BaMn2Ge2 (barium manganese germanide) (I4/mmm, No. 139) / DFT-r2SCAN / Ba 5d partial density of states at the Fermi level per eV per Ba atom: 0.15 / Mn 3d partial density of states at the Fermi level per eV per Mn atom: 0.20 / Ge 4s partial density of states at the Fermi level per eV per Ge atom: 0.007 / Ge 4p partial density of states at the Fermi level per eV per Ge atom: 0.13
Hf2CuZn3 intermetallic (Fmmm, No. 69) / DFT-r2SCAN / Hf 5d partial density of states at the Fermi level per eV per Hf atom: 1.39 / Cu 3d partial density of states at the Fermi level per eV per Cu atom: 0.19 / Zn 3d partial density of states at the Fermi level per eV per Zn atom: 0.023
Y3Au3Ga8 intermetallic (C2/m, No. 12) / DFT-r2SCAN / Y 4d partial density of states at the Fermi level per eV per Y atom: 0.69 / Au 5d partial density of states at the Fermi level per eV per Au atom: 0.12 / Ga 4s partial density of states at the Fermi level per eV per Ga atom: 0.073 / Ga 4p partial density of states at the Fermi level per eV per Ga atom: 0.22
Ti3ZnGa2 (P4/mmm) / DFT-r2SCAN / Ti 3d partial density of states at the Fermi level per eV per Ti atom: 0.71 / Zn 3d partial density of states at the Fermi level per eV per Zn atom: 0.013 / Ga 4s partial density of states at the Fermi level per eV per Ga atom: 0.011 / Ga 4p partial density of states at the Fermi level per eV per Ga atom: 0.14
Ba6Mg5In intermetallic (Immm, No. 71) / DFT-r2SCAN / Ba 5d partial density of states at the Fermi level per eV per Ba atom: 0.91 / In 5s partial density of states at the Fermi level per eV per In atom: 0.032 / In 5p partial density of states at the Fermi level per eV per In atom: 1.09
UIr2Si2 (uranium iridium silicide) (P4/nmm, No. 129) / DFT-r2SCAN / U 6d partial density of states at the Fermi level per eV per U atom: 0.50 / U 5f partial density of states at the Fermi level per eV per U atom: 1.62 / Ir 5d partial density of states at the Fermi level per eV per Ir atom: 0.25 / Si 3p partial density of states at the Fermi level per eV per Si atom: 0.19
CaMgAl (Imma) / DFT-r2SCAN / Ca 3d partial density of states at the Fermi level per eV per Ca atom: 0.61 / Al 3p partial density of states at the Fermi level per eV per Al atom: 0.55
La3Cu4 intermetallic (Cmcm, No. 63) / DFT-r2SCAN / La 5d partial density of states at the Fermi level per eV per La atom: 1.19 / La 4f partial density of states at the Fermi level per eV per La atom: 0.14 / Cu 3d partial density of states at the Fermi level per eV per Cu atom: 0.10